Calculated properties

At the RPBE on r2SCAN+rVV10 geometries level, a short-circuited Pt(001)/BaTiO3(001)/Pt(001) capacitor with a tetragonal P4mm film (17 cation monolayers, BaO terminal planes, fcc Pt electrodes at the film's in-plane lattice, atomically sharp monodomain model, top-interface terminating cations all swapped for La, P↓ (away from the top interface)) (remark: the same calculation in HSE06 missed its lab check) shows an n-type Schottky barrier with polarisation pointing away from the interface of 0.92 eV, an electron barrier height for polarization directed toward the interface of 1.07 eV, a depth of the valence-band maximum below the electrode Fermi level (P away from the interface) of 0.99 eV and a hole barrier Φh at the interface with positive bound polarization charge of 0.85 eV.
At the PBEsol with a finer k-mesh on r2SCAN+rVV10 geometries level, an orthorhombic (Pca2_1) Hf0.5Zr0.5O2(111) ferroelectric capacitor with Re(0001) electrodes at zero bias (film thickness 6 cation planes, ordered cation arrangement, misfit strain taken up by hcp Re, sharp interfaces, no domain walls, P measured from cubic fluorite) (remark: the same calculation in HSE06 missed its lab check) shows an n-type Schottky barrier with polarisation pointing away from the interface of 1.42 eV, an electron barrier height for polarization directed toward the interface of 1.55 eV, a depth of the valence-band maximum below the electrode Fermi level (P away from the interface) of 2.60 eV and a hole barrier Φh at the interface with positive bound polarization charge of 2.47 eV.
At the PBEsol on r2SCAN+rVV10 geometries level, the short-circuited WN/wz-Zn0.67Mg0.33O/WN heterostructure (W-terminated electrodes, all layers (0001)-oriented) (8-cation-plane film, minority cations ordered in zigzag chains, NiAs-prototype WN strained to the film's in-plane lattice, single domain) (remark: the same calculation in HSE06 missed its lab check; an interface reacted; carriers spilled into the film in r2SCAN+rVV10, so barriers and fields reflect a pinned band edge, not the interface) shows an n-type Schottky barrier with polarisation pointing away from the interface of -0.69 eV, an electron barrier height for polarization directed toward the interface of -0.85 eV, a depth of the valence-band maximum below the electrode Fermi level (P away from the interface) of 2.31 eV and a hole barrier Φh at the interface with positive bound polarization charge of 2.47 eV.
At the PBEsol on r2SCAN+rVV10 geometries level, a shorted capacitor of wurtzite Zn0.67Mg0.33O (0001) between Cu(111) electrodes (8 cation planes thick, ordered alloy with zigzag chains of the rarer cation, fcc Cu strained to fit the film, abrupt single-domain model) (remark: the same calculation in HSE06 missed its lab check; a band edge is near the Fermi level in r2SCAN+rVV10, so carriers may spill into the film) shows an n-type Schottky barrier with polarisation pointing away from the interface of -0.08 eV, an electron barrier height for polarization directed toward the interface of 0.20 eV, a depth of the valence-band maximum below the electrode Fermi level (P away from the interface) of 1.70 eV and a hole barrier Φh at the interface with positive bound polarization charge of 1.41 eV.
At the PBEsol with a finer k-mesh on r2SCAN+rVV10 geometries level, the Pt(111)/Pca2_1-Hf0.5Zr0.5O2(111)/Pt(111) junction in short circuit (6 cation planes thick, ordered alloy, fcc Pt strained to fit the film, abrupt single-domain model, polarization counted from cubic fluorite, with 1/2 O added for each outermost cation at its top interface, polarized toward the top interface) (remark: the same calculation in HSE06 missed its lab check; an electrode reconstructed; the film became distorted at an interface) shows an n-type Schottky barrier with polarisation pointing away from the interface of 2.33 eV, an electron barrier height for polarization directed toward the interface of 3.17 eV, a depth of the valence-band maximum below the electrode Fermi level (P away from the interface) of 1.75 eV and a hole barrier Φh at the interface with positive bound polarization charge of 0.90 eV.
At the LDA on r2SCAN+rVV10 geometries level, a short-circuited metal-insulator-metal stack (metal: Pt(111), insulator: wurtzite Al0.67Sc0.33N(0001)) (8 cation planes, ordered alloy with zigzag chains of the minority cation, fcc Pt strained to the film, abrupt single-domain model, first metal plane of the top electrode replaced by Ti, polarization pointing away from the top interface) (remark: the same calculation in HSE06 missed its lab check; an electrode reconstructed) shows an n-type Schottky barrier with polarisation pointing away from the interface of 0.40 eV, an electron barrier height for polarization directed toward the interface of 1.90 eV, a depth of the valence-band maximum below the electrode Fermi level (P away from the interface) of 2.48 eV and a hole barrier Φh at the interface with positive bound polarization charge of 0.99 eV.
At the HSE06 band edges on the r2SCAN+rVV10 line-up level, a shorted capacitor of wurtzite Al0.67Sc0.33N (0001) on Pt(111) and under Hf-ended HfN(111) (8 cation planes thick, ordered alloy with zigzag chains of the rarer cation, fcc Pt and rock-salt HfN strained to fit the film, abrupt single-domain model, polarized toward the top interface) (remark: this method missed its lab check) shows an n-type Schottky barrier with polarisation pointing away from the interface of 1.99 eV, an electron barrier height for polarization directed toward the interface of 0.67 eV, a depth of the valence-band maximum below the electrode Fermi level (P away from the interface) of 1.90 eV and a hole barrier Φh at the interface with positive bound polarization charge of 3.22 eV.
According to RPBE on r2SCAN+rVV10 geometries, a shorted capacitor of wurtzite AlN (0001) between Ru(0001) electrodes (8 cation planes thick, hcp Ru strained to fit the film, abrupt single-domain model, with 1 N added for each outermost cation at its top interface, polarized toward the top interface) (remark: the same calculation in HSE06 missed its lab check) has an n-type Schottky barrier with polarisation pointing away from the interface of 2.69 eV, an electron barrier height for polarization directed toward the interface of 2.79 eV, a depth of the valence-band maximum below the electrode Fermi level (P away from the interface) of 1.65 eV and a hole barrier Φh at the interface with positive bound polarization charge of 1.55 eV.
At the r2SCAN+rVV10 level, (0001)-oriented wurtzite-type Zn0.67Mg0.33O between Zr(0001) electrodes at zero bias (monodomain ordered-alloy slab of 8 cation planes, minority cations forming zigzag chains, hcp Zr strained to be commensurate with the slab) (remark: the same calculation in HSE06 missed its lab check; an interface reacted; carriers spilled into the film in r2SCAN+rVV10, so barriers and fields reflect a pinned band edge, not the interface) shows an n-type Schottky barrier with polarisation pointing away from the interface of -0.93 eV, an electron barrier height for polarization directed toward the interface of 0.02 eV, a depth of the valence-band maximum below the electrode Fermi level (P away from the interface) of 3.06 eV and a hole barrier Φh at the interface with positive bound polarization charge of 2.11 eV.
According to LDA on r2SCAN+rVV10 geometries, an orthorhombic (Pca2_1) Hf0.5Zr0.5O2(111) ferroelectric capacitor with Ru(0001) electrodes at zero bias (6 cation planes thick, ordered alloy, hcp Ru strained to fit the film, abrupt single-domain model, polarization counted from cubic fluorite, with Mo in place of all the outermost cations and 1 O added for each outermost cation at its top interface, polarized away from the top interface) (remark: the same calculation in HSE06 missed its lab check) has an n-type Schottky barrier with polarisation pointing away from the interface of 2.13 eV, an electron barrier height for polarization directed toward the interface of 1.77 eV, a depth of the valence-band maximum below the electrode Fermi level (P away from the interface) of 1.86 eV and a hole barrier Φh at the interface with positive bound polarization charge of 2.22 eV.
According to PBEsol with a finer k-mesh on r2SCAN+rVV10 geometries, a shorted capacitor of polar (Pca21) Hf0.5Zr0.5O2 (001) between W(110) electrodes (8 cation planes thick, ordered alloy, bcc W strained to fit the film, abrupt single-domain model, polarization counted from cubic fluorite, with Ta in place of the metal of the electrode's first plane at its top interface, polarized away from the top interface) (remark: the same calculation in HSE06 missed its lab check) has an n-type Schottky barrier with polarisation pointing away from the interface of 1.15 eV, an electron barrier height for polarization directed toward the interface of 1.76 eV, a depth of the valence-band maximum below the electrode Fermi level (P away from the interface) of 2.90 eV and a hole barrier Φh at the interface with positive bound polarization charge of 2.30 eV.
At the RPBE on r2SCAN+rVV10 geometries level, a shorted metal-ferroelectric-metal structure of Pca2_1 Hf0.5Zr0.5O2(001) with O-terminated RuO2(100) as top and bottom electrodes (8 cation planes thick, ordered alloy, rutile RuO2 strained to fit the film, abrupt single-domain model, polarization counted from cubic fluorite, with 1 O added for each outermost cation at its top interface, polarized away from the top interface) (remark: the same calculation in HSE06 missed its lab check; sensitive to spin) shows an n-type Schottky barrier with polarisation pointing away from the interface of 3.52 eV, an electron barrier height for polarization directed toward the interface of 1.84 eV, a depth of the valence-band maximum below the electrode Fermi level (P away from the interface) of 0.63 eV and a hole barrier Φh at the interface with positive bound polarization charge of 2.32 eV.
At the PBEsol with a finer k-mesh on r2SCAN+rVV10 geometries level, a shorted metal-ferroelectric-metal structure of Pca2_1 Hf0.5Zr0.5O2(001) with N-terminated TiN(111) as top and bottom electrodes (ordered-alloy film of 8 cation layers, rocksalt TiN strained to the film lattice, monodomain with sharp interfaces, P relative to cubic fluorite, 1/2 H added per outermost cation at the top interface, P directed away from the top electrode) (remark: the same calculation in HSE06 missed its lab check; an electrode reconstructed) shows an n-type Schottky barrier with polarisation pointing away from the interface of 1.78 eV, an electron barrier height for polarization directed toward the interface of 3.94 eV, a depth of the valence-band maximum below the electrode Fermi level (P away from the interface) of 2.32 eV and a hole barrier Φh at the interface with positive bound polarization charge of 0.16 eV.
At the r2SCAN+rVV10 level, t-PbZr0.5Ti0.5O3(001) (space group P4mm) between Ir-terminated IrAl(001) electrodes in short circuit (17 cation planes thick, ending in (Zr,Ti)O2, ordered alloy, CsCl-type IrAl strained to fit the film, abrupt single-domain model) (remark: the same calculation in HSE06 missed its lab check; the electrode is strained by up to 5.7%; sensitive to the k-mesh; carriers spilled into the film in r2SCAN+rVV10, so barriers and fields reflect a pinned band edge, not the interface) shows an n-type Schottky barrier with polarisation pointing away from the interface of 1.15 eV, an electron barrier height for polarization directed toward the interface of -0.24 eV, a depth of the valence-band maximum below the electrode Fermi level (P away from the interface) of 1.68 eV and a hole barrier Φh at the interface with positive bound polarization charge of 3.06 eV.
According to RPBE on r2SCAN+rVV10 geometries, a shorted capacitor of tetragonal (P4mm) PbTiO3 (001) on SrO-ended SrRuO3(001) and under Pd(001) (17 cation planes thick, ending in TiO2, cubic perovskite SrRuO3 and fcc Pd strained to fit the film, abrupt single-domain model, polarized away from the top interface) (remark: the same calculation in HSE06 missed its lab check; carriers spilled into the film in r2SCAN+rVV10, so barriers and fields reflect a pinned band edge, not the interface) has an n-type Schottky barrier with polarisation pointing away from the interface of 0.82 eV, an electron barrier height for polarization directed toward the interface of -0.34 eV, a depth of the valence-band maximum below the electrode Fermi level (P away from the interface) of 0.90 eV and a hole barrier Φh at the interface with positive bound polarization charge of 2.07 eV.
According to PBEsol with a finer k-mesh on r2SCAN+rVV10 geometries, t-KNbO3(001) (space group P4mm) between Ni-terminated NiAl(001) electrodes in short circuit (16 cation planes thick, ending in NbO2 below and KO above, CsCl-type NiAl strained to fit the film, abrupt single-domain model, polarized toward the top interface, reached by spontaneous reversal from the opposite polarity) (remark: the same calculation in HSE06 missed its lab check; sensitive to the k-mesh; carriers spilled into the film in r2SCAN+rVV10, so barriers and fields reflect a pinned band edge, not the interface) has an n-type Schottky barrier with polarisation pointing away from the interface of -0.04 eV, an electron barrier height for polarization directed toward the interface of -0.05 eV, a depth of the valence-band maximum below the electrode Fermi level (P away from the interface) of 1.59 eV and a hole barrier Φh at the interface with positive bound polarization charge of 1.60 eV.